According to r²SCAN+rVV10, AgFrCl2 in Cmcm has a nearest-neighbour Ag–Cl distance of 2.51 Å and a nearest-neighbour Fr–Cl distance of 3.54 Å.